First-principles data

[HSE06 hybrid DFT] chalcopyrite zinc silicon arsenide: E_form = -0.27 eV per atom [expt.: formation enthalpy -92.9 kJ/mol]